Simulation summary

Li2Ti3Ag4Cd (P4/mmm) was studied in r²SCAN, where its ω_log (r2SCAN) equals 15.4 meV, its clean-limit London penetration depth (r2SCAN) equals 55 nm, its ξ0 (clean limit, r2SCAN) equals 569 nm, its Fermi-surface variation of the superconducting energy gap Δ calculated with r2SCAN equals 126 %, its λ⟨ω²⟩ (r2SCAN) equals 212 meV² and its thermodynamic critical field μ₀H_c(T = 0 K) equals 8 mT.
ZnSe (zinc monoselenide) was studied in r2SCAN+rVV10, where its calculated direct gap Eg^dir equals 1.88 eV. Measurements on it find a band gap of 2.7 eV (p-type).